La₂(C₃H₂O₆)₃·6H₂O (R32)
functional: r²SCAN+rVV10
root-mean-square displacement of oxygen along the c axis at 298 K: 0.159 Å
root-mean-square displacement of oxygen perpendicular to the c axis at 298 K: 0.156 Å

AgGe₂As₃ (Cc)
functional: r²SCAN
rms displacement of Ag along the a axis at 298 K: 0.129 Å
b-axis RMS displacement of Ag at 298 K: 0.135 Å
root-mean-square displacement of silver along the c axis at 298 K: 0.139 Å
rms displacement of Ge along the a axis at 298 K: 0.099 Å
b-axis RMS displacement of Ge at 298 K: 0.098 Å
root-mean-square displacement of germanium along the c axis at 298 K: 0.099 Å

AgCuPSe₄ (I4̄)
functional: r²SCAN+rVV10
root-mean-square displacement of selenium along the c axis at 298 K: 0.162 Å
root-mean-square displacement of selenium perpendicular to the c axis at 298 K: 0.142 Å

Ca2BiHfO6 (R3)
functional: r²SCAN
root-mean-square displacement of calcium along the c axis at 298 K: 0.087 Å
root-mean-square displacement of calcium perpendicular to the c axis at 298 K: 0.078 Å
root-mean-square displacement of bismuth along the c axis at 298 K: 0.067 Å
root-mean-square displacement of bismuth perpendicular to the c axis at 298 K: 0.064 Å
root-mean-square displacement of hafnium along the c axis at 298 K: 0.064 Å
root-mean-square displacement of hafnium perpendicular to the c axis at 298 K: 0.061 Å